Computed values

Q: What does DFT-r2SCAN give for a Ba dopant on a Sr site (Ba_Sr) in SrPd2Ga5 in Immm, orthorhombic (1 in 4)?
A: The N(E) within ~0.4 eV of EF is 0.301 states/eV per atom.